{"compound": "BiSbSe3", "space_group": "Pmn2_1", "system": "free-standing 2D crystal, layer count 3", "method": "r2SCAN+D3(BJ)", "hole effective mass (harmonic mean over directions) [m_0]": 0.669}
{"compound": "Hf2Ti2SnS10", "space_group": "C2/m", "method": "rev-vdW-DF2", "hole effective mass (harmonic mean over directions) [m_0]": 0.781}
{"compound": "Ir4BiAs3S4", "space_group": "R3", "method": "DFT (PBEsol)", "hole effective mass (harmonic mean over directions) [m_0]": 0.501, "arithmetic mean of the Voigt and Reuss shear moduli [GPa]": 104.1, "modulus of elasticity (Hill average) [GPa]": 260.5, "frequency of the highest optical mode at Γ in the computed cell [cm⁻¹]": 400.2, "enthalpy of mixing ΔH_mix from the P213 end members IrBiS and IrAsS [meV per atom]": 51.82, "VRH Poisson's ratio": 0.252}
{"compound": "Cu2SiSeTe2", "space_group": "Cmc2_1", "method": "r2SCAN meta-GGA", "hole effective mass (harmonic mean over directions) [m_0]": 0.520}
{"compound": "BaPtO3", "space_group": "C2/m", "method": "mBJ", "remark": "doubtful", "hole effective mass (harmonic mean over directions) [m_0]": 2.639}
{"compound": "Ba4TeSeH4", "space_group": "Cmmm", "method": "DFT-LDA", "remark": "doubtful", "hole effective mass (harmonic mean over directions) [m_0]": 0.972}
{"compound": "Al8AsP3Sb4", "space_group": "C2", "method": "r2SCAN meta-GGA", "hole effective mass (harmonic mean over directions) [m_0]": 0.311, "enthalpy of mixing ΔH_mix from the I-42d end members Al2AsSb and Al2PSb [meV per atom]": 1.337}
{"compound": "Ga2Si2O7", "space_group": "P2_1/c", "method": "BEEF-vdW", "remark": "doubtful", "hole effective mass (harmonic mean over directions) [m_0]": 5.000}
{"compound": "ZrSSe", "space_group": "P2/m", "system": "free-standing 2D crystal, layer count 3", "method": "r2SCAN+D3(BJ)", "hole effective mass (harmonic mean over directions) [m_0]": 0.218}
{"compound": "RbKNaSb", "space_group": "F-43m", "method": "DFT (PBEsol)", "hole effective mass (harmonic mean over directions) [m_0]": 0.276, "arithmetic mean of the Voigt and Reuss shear moduli [GPa]": 8.20, "modulus of elasticity (Hill average) [GPa]": 21.10, "elastic stiffness c11 [GPa]": 26.08, "elastic stiffness c12 [GPa]": 11.69}
{"compound": "Na4In3RhSe8", "space_group": "R-3m", "method": "r2SCAN meta-GGA", "remark": "doubtful", "hole effective mass (harmonic mean over directions) [m_0]": 0.949}
{"compound": "GeSiS3", "space_group": "P21/c", "method": "DFT-LDA", "hole effective mass (harmonic mean over directions) [m_0]": 3.250}